compound  symmetry  method  remark  maximum zone-center phonon frequency (no LO-TO splitting) [cm⁻¹]
KGaPH  P3m1  PET-MAD-S 1.6 (machine-learned potential)  without LO-TO splitting  1596